At the r²SCAN with spin–orbit coupling + Boltzmann transport with a constant mean free path level, monoclinic SrPd2Bi2 (P2_1/m) (r2SCAN structure, axes b < a < c) (remark: the same calculation in r2SCAN missed its lab check; without dispersion, so weakly bound layers or chains may lie too far apart; so anisotropic that a polycrystal's value can lie far from the mean) shows an apparent Hall density at T = 295 K based on the magnitude of the average R_H of 2.98 ×10²² cm⁻³ and a μ_H/λ at 295 K (mean free path λ in nm) of 0.900 cm²/(V s).
At the r2SCAN level, an O atom (bonded to 2 In, 1 Ga and 1 Zn; 2.01 Å from the defect) at interstitial H (charge +1; as a hydroxyl; nearest metals Zn at 2.2 Å, In at 2.5 Å, In at 2.6 Å, Ga at 2.6 Å and In at 2.7 Å) in amorphous InGaZnO4 (remark: such values missed their lab check; a learned potential made the glass) shows a NQCC C_Q for ¹⁷O of 4.36 MHz and a quadrupole asymmetry parameter η of 0.40.
According to RPBE//rev-vdW-DF2, the reaction CH3CH(CH3)OH* → CH3CH(CH3)O* + H* on Cu(111) (remark: not checked against measurements) has a reaction energy E_rxn, non-interacting separate adsorbates of 0.24 eV.
According to PBEsol, the solute Al on the (0001) surface of Ru (P63/mmc) (unreconstructed, with the B step (close-packed, with a triangular microfacet), on the vicinal (01-19) surface with terraces 10.5 Å wide on average, between A and B steps in turn, one Al per 8.1 Å of step, with Al in place of a top-layer Ru atom in the terrace's middle) (remark: converged only to about 0.04 eV) has a change in work function (Φ − Φ_clean) of -0.02 eV.